DFT results

crystal  system  method  Cr partial atomic charge (Hirshfeld) [e]  Hirshfeld charge on each O atom [e]  Hirshfeld (stockholder) charge of the terminal H directly attached to the central Cr [e]  Hirshfeld group charge q(NMe₂) [e]  Hirshfeld N_α − N_β for the Cr atom  integrated spin density on each O atom (Hirshfeld partitioning)
gaseous CrO2H(NMe2)⁻  doublet, anion of: (dimethylamido)hydridodioxochromium  ωB97X-D3(BJ)  0.50  -0.48  -0.17  -0.36  0.99  -0.04